Calculated properties

Crystal  Symmetry  System  Method  Result
Np2C3  I-43d  237Np Mössbauer spectrum  r²SCAN  Np isomer shift δ (vs. NpAl₂) 1 mm/s
Tl₂CaNpS₄  P2/m, monoclinic  237Np Mössbauer spectroscopy  r2SCAN+rVV10  Np isomer shift δ (vs. NpAl₂) -3 mm/s
RbLiNpS₃  Cmcm, orthorhombic  237Np Mössbauer spectroscopy  r2SCAN+rVV10  Np isomer shift δ (vs. NpAl₂) -3 mm/s
Na₂NpSe₃  C2/m, monoclinic  237Np Mössbauer spectroscopy  r2SCAN+rVV10  Np isomer shift δ (vs. NpAl₂) 1 mm/s
TlNpO(PO₄)  C2/c, monoclinic  237Np Mössbauer spectroscopy  r²SCAN  Np isomer shift δ (vs. NpAl₂) -4 mm/s
Np(SO₄)₂  C2/m, monoclinic  237Np Mössbauer spectroscopy  r²SCAN  Np isomer shift δ (vs. NpAl₂) 5 mm/s
cubic Laves phase NpOs₂  -  237Np Mössbauer spectroscopy  r²SCAN  Np isomer shift δ (vs. NpAl₂) -12 mm/s; Mössbauer quadrupole coupling of neptunium 0.00 mm/s
Li₃Mn₂NpSe₆  C2/m, monoclinic  237Np Mössbauer spectroscopy  r²SCAN  Np isomer shift δ (vs. NpAl₂) -1 mm/s
NpRhIr₂B₂  Cmmm, orthorhombic  237Np Mössbauer spectroscopy  r²SCAN  Np isomer shift δ (vs. NpAl₂) 3 mm/s
KNpSnBr6  P-31c  237Np Mössbauer spectrum  r²SCAN  Np isomer shift δ (vs. NpAl₂) 29 mm/s
Pb₂NpO₅  Immm, orthorhombic  237Np Mössbauer spectroscopy  r²SCAN  Np isomer shift δ (vs. NpAl₂) -61 mm/s
Pb2MgNpO8  Cmmm  237Np Mössbauer spectrum  r²SCAN  Np isomer shift δ (vs. NpAl₂) -61 mm/s
TlNpO2(CO3)  P63/mmc  237Np Mössbauer spectrum  r²SCAN  Np isomer shift δ (vs. NpAl₂) -17 mm/s
KPdNpTe₃  P2₁/m, monoclinic  237Np Mössbauer spectroscopy  r2SCAN+rVV10  Np isomer shift δ (vs. NpAl₂) 11 mm/s
NpCuAs₂  P4/nmm, tetragonal  237Np Mössbauer spectroscopy  r²SCAN  Np isomer shift δ (vs. NpAl₂) 19 mm/s
K₃NaNp₂Te₆  C2/m, monoclinic  237Np Mössbauer spectroscopy  r2SCAN+rVV10  Np isomer shift δ (vs. NpAl₂) 8 mm/s
NaAg₂Np₃S₈  R3m, rhombohedral  237Np Mössbauer spectroscopy  r2SCAN+rVV10  Np isomer shift δ (vs. NpAl₂) -4 mm/s
Np₂Au₃Al₄Si₂  Cmmm, orthorhombic  237Np Mössbauer spectroscopy  r²SCAN  Np isomer shift δ (vs. NpAl₂) 20 mm/s
Na2PaNpTe4  P2/m  237Np Mössbauer spectrum  r2SCAN+rVV10  Np isomer shift δ (vs. NpAl₂) 24 mm/s
K3NaNp2Se6  C2/m  237Np Mössbauer spectrum  r2SCAN+rVV10  Np isomer shift δ (vs. NpAl₂) 1 mm/s
RbNpWO6  Imma  237Np Mössbauer spectrum  r²SCAN  Np isomer shift δ (vs. NpAl₂) -40 mm/s
K₂PbNpCl₈  P2/m, monoclinic  237Np Mössbauer spectroscopy  r²SCAN  Np isomer shift δ (vs. NpAl₂) -4 mm/s
K4ScNp3Se8  R-3m  237Np Mössbauer spectrum  r2SCAN+rVV10  Np isomer shift δ (vs. NpAl₂) 23 mm/s
U₂NpN₆  C2/m, monoclinic  237Np Mössbauer spectroscopy  r²SCAN  Np isomer shift δ (vs. NpAl₂) -40 mm/s
Sr₂CoNpO₆  P2₁/c, monoclinic  237Np Mössbauer spectroscopy  r²SCAN  Np isomer shift δ (vs. NpAl₂) -60 mm/s
K₂NpZr₂S₆  C2/m, monoclinic  237Np Mössbauer spectroscopy  r2SCAN+rVV10  Np isomer shift δ (vs. NpAl₂) 13 mm/s
NpBr₄ (neptunium tetrabromide)  P2/c, monoclinic  237Np Mössbauer spectroscopy  r2SCAN+rVV10  Np isomer shift δ (vs. NpAl₂) -2 mm/s
K₂CrNpSe₄  P2/m, monoclinic  237Np Mössbauer spectroscopy  r2SCAN+rVV10  Np isomer shift δ (vs. NpAl₂) 15 mm/s
K₃NpZr₂S₆  C2/m, monoclinic  237Np Mössbauer spectroscopy  r²SCAN  Np isomer shift δ (vs. NpAl₂) 16 mm/s
Tl₂Np₂PuS₆  C2/m, monoclinic  237Np Mössbauer spectroscopy  r2SCAN+rVV10  Np isomer shift δ (vs. NpAl₂) 12 mm/s
Sr₂LaNpO₆  P2₁/c, monoclinic  237Np Mössbauer spectroscopy  r²SCAN  Np isomer shift δ (vs. NpAl₂) -38 mm/s
K3TlNp2Te6  C2/m  237Np Mössbauer spectrum  r2SCAN+rVV10  Np isomer shift δ (vs. NpAl₂) 10 mm/s